Calculated properties

1. paraelectric LN: DD-r²SCANH with spin-orbit coupling excess of the least direct gap over the band gap by DD-r2SCANH 0.06 eV
2. SrB2S4 (R-3): PBEsol, at the ground state's structure estimated depth of Ce³⁺'s 5d level below the conduction band 1.01 eV
3. NaSbI4 (C2/m): r²SCAN+rVV10 shear modulus 7 GPa, Young's modulus 18 GPa
4. Sr23MgHf4O32 (Amm2): r²SCAN0 volume 17 Å³ per atom
5. K3Tl(TeO3)2 (P-3): r²SCAN+rVV10 net moment 0.0 μB per atom
6. Fe6Ga2Al (Cm): DFT-r2SCAN volume 12 Å³ per atom
7. TaCo2B3 (Pnma): DFT-r2SCAN volume 9 Å³ per atom
8. In16O21(BO3) (P1), no spin: DFT-r2SCAN calculated band gap 0.0 eV